Calculated properties

formula & symmetry & case & theory & remark & result & experiment \\
\hline
Ba$_{2}$InBiO$_{6}$ & Fm-3m & - & DFT-r2SCAN & doubtful & calculated E$_{g}$ 0.0 eV & - \\
MnB4 & Immm & +0.5% biaxial strain in the (001) plane & DFT-r2SCAN & - & near-Fermi-level density of states (DOS, window half-width ≈ 0.2 eV) 0.099 states/eV per atom; near-E$_{F}$ spin polarization -21.49 %; maximum spin magnetic moment on a single atom 0.716 Bohr magnetons & - \\
Ca2Pd6Ga & C2/m & +2% uniaxial strain along [100] & r2SCAN+rVV10 & - & near-Fermi-level density of states (DOS, window half-width ≈ 0.2 eV) 0.318 states/eV per atom & - \\
PbSnO3 & R-3c & at 6 GPa & r2SCAN+D3(BJ) & doubtful: it includes the strain energy of another functional's geometry & enthalpy difference with respect to the Fd-3m structure -187.5 meV per atom & - \\
LaPtAl & C2/m & - & DFT-HSE06 & - & enthalpy of formation -1.1 eV/atom & - \\
zinc-blende mercury oxide & - & - & DFT-r2SCAN & - & reflectivity R(λ = 589 nm) 20.40 %; refractive index n (λ = 589 nm) 2.231; extinction coefficient κ (λ = 589 nm) 0.878; refractive index n (λ = 193 nm) 1.839; extinction coefficient κ (λ = 193 nm) 0.434 & HgO (montroydite, Pnma): refractive index = 2.5 (at 589 nm) \\
IrNi$_{3}$Ge$_{2}$Si$_{2}$ & Amm2 & - & DFT (LDA) & - & near-Fermi-level density of states (DOS, window half-width ≈ 0.2 eV) 0.192 states/eV per atom & - \\
GaBN$_{2}$ & P-6m2 & - & LAK & doubtful & directionally averaged hole effective mass (harmonic mean) 0.519 mₑ & - \\